Within PET-OMAD-S (machine-learned potential), As₄BeSi₂Zn in I-42m is found to have a bulk modulus B_0 of 75 GPa.